At the r2SCAN+SOC level, Pd substituting for Pt in Pt2CuIn4 (space group R-3m) (1 in 8) shows a density of states N(E) averaged over approximately E_F ± 0.4 eV of 0.423 states/eV per atom.
At the DFT (r2SCAN) level, a neutral B vacancy (site 1 of 2) in InB4Sb5 (space group Cm) (30-atom cell) shows a density of states N(E) averaged over approximately E_F ± 0.4 eV of 0.154 states/eV per atom.
At the DFT (LDA) level, Mo3 Ni1 (space group Pm-3n, No. 223) shows a density of states N(E) averaged over approximately E_F ± 0.4 eV of 1.089 states/eV per atom.
According to r2SCAN+rVV10, C3 Nb2 Ti1 (space group C2/m, No. 12) has a density of states N(E) averaged over approximately E_F ± 0.4 eV of 0.322 states/eV per atom.
According to DFT (PBEsol), the As_S defect (site 4 of 4) in Mn1 S4 Y2 (space group Cmc21, No. 36) (1 out of 16) (remark: not the ground state; doubtful: the moment doesn't fit the electron count, so bands are partly filled on this k-mesh) has a density of states N(E) averaged over approximately E_F ± 0.4 eV of 0.232 states/eV per atom, a spin polarization near the Fermi level of 68.29 %, a total spin magnetic moment of the cell of 18.73 μ_B and a maximum spin magnetic moment on a single atom of 4.222 μ_B.
At the vdW-DF3-opt2 level, the Ga_Ge defect in Ag2 Ba1 Ge2 (space group I4/mmm, No. 139) (doped with 25% gallium) shows a density of states N(E) averaged over approximately E_F ± 0.4 eV of 0.396 states/eV per atom.
At the r2SCAN+rVV10 level, the Co_Pt defect in Al4 Pt2 Ru1 (space group R-3m, No. 166) (1 out of 8) shows a density of states N(E) averaged over approximately E_F ± 0.4 eV of 0.359 states/eV per atom.
At the BEEF-vdW level, Ir1 W1 (space group Cmmm, No. 65) shows a density of states N(E) averaged over approximately E_F ± 0.4 eV of 0.750 states/eV per atom.
According to SCAN+rVV10, a neutral vanadium self-interstitial in Te3 V2 (space group R-3c, No. 167) (supercell of 30 atoms) has a density of states N(E) averaged over approximately E_F ± 0.4 eV of 0.635 states/eV per atom, a spin polarization near the Fermi level of 4.27 %, a total spin magnetic moment of the cell of 2.056 μ_B and a maximum spin magnetic moment on a single atom of 2.361 μ_B.
According to DFT (PBEsol), CoPd3Si4 (space group Pm) has a density of states N(E) averaged over approximately E_F ± 0.4 eV of 0.276 states/eV per atom.
At the WC level, In3 Pt1 Sn2 Sr3 (space group P31m, No. 157) shows a density of states N(E) averaged over approximately E_F ± 0.4 eV of 0.420 states/eV per atom.
According to DFT (LDA), Ag4 Pd1 Sr1 (space group F-43m, No. 216) (remark: doubtful: the average over energy may be far from the value at the Fermi level itself, and can even change the other way) has a density of states N(E) averaged over approximately E_F ± 0.4 eV of 0.300 states/eV per atom.